Simulation summary

PBEsol run on IrRu2Sc3 in P4/mmm, no. 123, on the lattice of Sc3Ru2Ni finished: phonon resistivity ρ_ph perpendicular to c at room temperature = 5.673 μΩ·cm, c-axis resistivity due to electron-phonon scattering at room temperature = 5.363 μΩ·cm, electron-phonon coupling parameter = 0.240, average distance an electron travels between collisions at room temperature = 17.30 nm